Computed values

| Crystal | Space group | Theory | Remark | Result |
|---|---|---|---|---|
| OsSi | Pm-3m | RPBE on rescaled r2SCAN geometries | not checked against measurements | bulk ballistic conductance per unit area along [10$\bar{1}$] at room temperature 0.481 ×10¹⁵ S/m² |
| Ti | P6$_3$/mmc | DFT (r2SCAN) | not checked against measurements | bulk ballistic conductance per unit area along [11$\bar{2}$$\bar{3}$] at room temperature 0.668 ×10¹⁵ S/m² |